First-principles data

1. SiO2(101) (α-cristobalite, 4.9 single silanols/nm²), band of the C-N stretch of N bonded to C and Mo (mixed with the Mo-N stretch of N bonded to C and Mo; the higher in wavenumber of 2 such; one mode per cell) at the reacting site after the step O-H* + Mo(NtBu)2(NMe2)2 → O-Mo(NtBu)2(NMe2)* + HNMe2, cell covering 1.6 square nanometres: r2SCAN+rVV10 (remark: not checked against measurements; the product may have lower forms) infrared intensity (per cell, field normal to the surface) 9.0 km/mol
2. hydroxylated hexagonal La2O3(0001) surface with 10.0 OH/nm², band of the bend of OH bonded to three La (mixed with the Hf-O stretch of O bonded to Hf and three La; skeletal bend at La bonded to eight O; the 2nd highest in wavenumber of 3 such; one mode per cell) at the reacting site after the step O-HfCl3* + H2O → O-HfCl2(OH)* + HCl (earlier: HfCl4 binds at O-H and loses Cl as HCl), cell covering 1.2 square nanometres: PBEsol (remark: not checked against measurements; one of several forms of this termination; the product may have lower forms; less sure, as it couples to atoms that were held) infrared intensity (per cell, field normal to the surface) 62 km/mol
3. hydroxylated (0001) surface of α-Al2O3 at a bridging OH coverage of 15.3 nm⁻², band of the C-C stretch of CH2 bonded to two C (mixed with the bend of CH bonded to two C and Ru; one mode per cell) at the reacting site after the step Ru(chd)(CO)3 → Ru(chd)(CO)2* + CO (chd = 1,3-cyclohexadiene), cell covering 1.4 square nanometres: rev-vdW-DF2 (remark: not checked against measurements; the product may have lower forms) infrared intensity (per cell, field normal to the surface) 0.0 km/mol
4. Si(100)-(2×1), with one OH and one H on each dimer, and every OH on the same side of the row, band of the Si-O stretch of OH bonded to Si (one mode per cell) at the reacting site after the step O-H* + MoO2Cl2 → O-MoO2Cl* + HCl, 1.2 nm² cell: PBEsol (remark: not checked against measurements; the product may have lower forms; rough, from few k-points) infrared intensity (per cell, summed over both in-plane directions) 200 km/mol
5. p(2×2)-O on Ir(111) at a quarter monolayer in fcc hollows, band of the C-C stretch of CH bonded to two C and Ru (the lower in wavenumber of 2 such; 2 modes per cell) at the reacting site after the step RuCp2 → C10H9Ru* + H* (RuCp2 dissociates at a C-H bond of a ring), cell covering 1.0 square nanometres: r2SCAN+rVV10 (remark: not checked against measurements; the product may have lower forms) infrared intensity (per cell, field normal to the surface) 0.6 km/mol
6. Si0.5Ge0.5(100)-(2×1):H (one H bonded to each dimer atom), band of the symmetric C-H stretch of CH3 bonded to N (2 modes per cell) at the reacting site after the step Si-H* + Hf(NEtMe)4 → Si-Hf(NEtMe)3* + HNEtMe, cell covering 1.2 square nanometres: r2SCAN+rVV10 (remark: not checked against measurements; one random arrangement of the alloy; the product may have lower forms) infrared intensity (per cell, field normal to the surface) 5.7 km/mol
7. β-Si3N4(0001) surface terminated with 6.0 OH and 6.0 NH per nm², band of the bend of OH bonded to Si (3 modes per cell) at the reacting site after the step O-H* + Hf(NMe2)4 → O-Hf(NMe2)3* + HNMe2, cell covering 1.5 square nanometres: r2SCAN+rVV10 (remark: not checked against measurements; the product may have lower forms) infrared intensity (per cell, field normal to the surface) 100 km/mol
8. hydroxylated bixbyite Y2O3(111), with 3.1 bridging OH per nm², band of the bend of OH bonded to three Y (the higher in wavenumber of 2 such; one mode per cell) at the reacting site before the step O-H* + SiMe3(NMe2) → O-SiMe3* + HNMe2, 1.9 nm² cell: rev-vdW-DF2 (remark: not checked against measurements) infrared intensity (per cell, field normal to the surface) 0.4 km/mol
9. Ge(100)-(2×1), with one OH and one H on each dimer, and every OH on the same side of the row, band of the Ge-O stretch of OH bonded to Ge (2 modes per cell) at the reacting site after the step O-H* + MoO2Cl2 → O-MoO2Cl* + HCl, 1.3 nm² cell: rev-vdW-DF2 (remark: not checked against measurements; the product may have lower forms) infrared intensity (per cell, field normal to the surface) 28 km/mol
10. HfO2(-111) (monoclinic, hydroxylated, terminal OH 2.3/nm², bridging OH 2.3/nm²), band of the antisymmetric Ti-Cl stretch of Cl bonded to Hf and Ti (mixed with the antisymmetric Hf-O stretch of OH bonded to two Hf; one mode per cell) at the reacting site after the step O-H* + TiCl4 → O-TiCl3* + HCl, cell covering 1.3 square nanometres: r2SCAN+rVV10 (remark: not checked against measurements; the product may have lower forms; less sure, as it couples to atoms that were held) infrared intensity (per cell, field normal to the surface) 0.3 km/mol
11. AlN(10-10), clean surface, band of the antisymmetric Al-N stretch of N bonded to three Al and Hf (the 2nd highest in wavenumber of 3 such; one mode per cell) at the reacting site after the step Hf(NMe2)4 → Hf(NMe2)3* + NMe2*, cell covering 0.9 square nanometres: r2SCAN+rVV10 (remark: not checked against measurements; the product may have lower forms) infrared intensity (per cell, field normal to the surface) 31 km/mol
12. amorphous InGaZnO4 surface carrying 6.9 × 10¹⁴ OH/cm², band of the W-F stretch of F bonded to W (the 2nd highest in wavenumber of 3 such; one mode per cell) at the reacting site before the step O-WF5* + H2O → O-WF4(OH)* + HF (earlier: WF6 binds at O-H and loses F as HF), cell covering 1.2 square nanometres: PBEsol (remark: not checked against measurements; one small patch, and a learned potential made the glass) infrared intensity (per cell, field normal to the surface) 21 km/mol
13. bare (0001)-oriented Ru, band of the C-C stretch of CH bonded to two C and Ru (mixed with the bend of CH bonded to two C and two Ru; the 4th highest in wavenumber of 4 such; one mode per cell) at the reacting site after the step RuCp2 → C10H9Ru* + H* (RuCp2 dissociates at a C-H bond of a ring), cell covering 1.0 square nanometres: PBEsol (remark: not checked against measurements; the product may have lower forms) infrared intensity (per cell, field normal to the surface) 0.7 km/mol
14. bare Mo(110), band of the C-C stretch of CH3 bonded to C (mixed with the bend of CH bonded to two C and two Mo; C-C stretch of C bonded to three C and Mo; one mode per cell) at the reacting site after the step Pt(MeCp)Me3 → Pt(MeCp)Me2* + Me*, 1.1 nm² cell: r2SCAN+rVV10 (remark: not checked against measurements; other bonds also changed, which the equation doesn't show; the product may have lower forms) infrared intensity (per cell, field normal to the surface) 0.4 km/mol
15. zinc-blende ZnS(110) with 1 ML of H2S (one per surface Zn), one-third dissociated into SH and H, band of the less bonded S-H stretch of hydrogen-bonded SH2 bonded to Zn (the higher in wavenumber of 2 such; one mode per cell) at the reacting site after the step S-H* + SiMe3(NMe2) → S-SiMe3* + HNMe2, cell covering 1.2 square nanometres: rev-vdW-DF2 (remark: not checked against measurements; the product may have lower forms) infrared intensity (per cell, field normal to the surface) 7.2 km/mol
16. θ-TaN(0001), with a full layer of NH in the places of the next N, band of the symmetric Ta-N stretch of NH bonded to three Ta (mixed with the skeletal bend at NH bonded to three Ta; 11 modes per cell), 0.9 nm² cell: rev-vdW-DF2 (remark: not checked against measurements; an idealized termination) infrared intensity (per cell, field normal to the surface) 0.0 km/mol
17. m-ZrO2(-111) surface without adsorbates, band of the Hf-Cl stretch of Cl bonded to Hf (one mode per cell) at the reacting site after the step HfCl3* → HfCl2* + Cl* (earlier: HfCl4 dissociates at its bond to Cl), cell covering 1.3 square nanometres: PBEsol (remark: not checked against measurements; the product may have lower forms; less sure, as it couples to atoms that were held) infrared intensity (per cell, field normal to the surface) 7.5 km/mol
18. 4H-SiC(0001) with 1 ML of OH atop the surface Si atoms, band of the rock of CH3 bonded to N (mixed with the antisymmetric N-C stretch of CH3 bonded to N; the lower in wavenumber of 2 such; 9 modes per cell) at the reacting site after the step O-H* + Hf(NMe2)4 → O-Hf(NMe2)3* + HNMe2, cell covering 1.0 square nanometres: r2SCAN+rVV10 (remark: not checked against measurements; an idealized termination; the product may have lower forms) infrared intensity (per cell, field normal to the surface) 18 km/mol
19. Co(0001), with a full layer of H in fcc hollows, band of the in-plane vibration of H bonded to three Co (the 2nd highest in wavenumber of 4 such; 19 modes per cell), 0.8 nm² cell: PBEsol (remark: not checked against measurements) infrared intensity (per cell, field normal to the surface) 0.0 km/mol